Compound & Symmetry & System & Functional & Remark & Result \\
\hline
aluminum arsenate (AlAsO$_{4}$) & I-4 & (100) face & HSE06, as a correction to r²SCAN+rVV10 & - & IP_HSE06 11.47 eV; HSE06 electron affinity of the most stable surface 4.83 eV \\
bismuth sulfide (Bi$_{2}$S$_{3}$) & Pnma & (100) face & HSE06, as a correction to r²SCAN+rVV10 & - & IP_HSE06 6.00 eV; HSE06 electron affinity of the most stable surface 4.14 eV \\
PbFCl-type zirconium oxysulfide & - & (001) face & HSE06, as a correction to r²SCAN+rVV10 & - & IP_HSE06 7.02 eV; depth of the HSE06 conduction band minimum below the vacuum level 5.55 eV \\
Ca$_{5}$Al$_{2}$Sb$_{6}$ & Pbam & (010) face & HSE06, as a correction to r²SCAN+rVV10 & - & IP_HSE06 3.12 eV; depth of the HSE06 conduction band minimum below the vacuum level 2.53 eV \\
SrBe$_{3}$O$_{4}$ & P-62c & (0001) face & HSE06, as a correction to r²SCAN+rVV10 & from the mean of two faces 1.7 eV apart & IP_HSE06 6.07 eV; HSE06 electron affinity of the most stable surface 0.32 eV \\
Li2ZrS3 & C2/m & (001) surface, against: Si & HSE06, as a correction to r²SCAN+rVV10 & about 1.3 eV more on a face of like energy & IP_HSE06 4.87 eV; depth of the HSE06 conduction band minimum below the vacuum level 2.60 eV \\
SrBiMnFeO$_{6}$ & R3 & (11-20) face & HSE06, as a correction to r²SCAN+U+rVV10 & a learned potential puts a cut that couldn't be used 0.21 J/m² lower & IP_HSE06 7.01 eV; HSE06 electron affinity of the most stable surface 4.51 eV \\
Li2CdGeS4 & Pmn21 & (010) surface & HSE06, as a correction to r²SCAN+rVV10 & - & IP_HSE06 6.67 eV; depth of the HSE06 conduction band minimum below the vacuum level 3.16 eV \\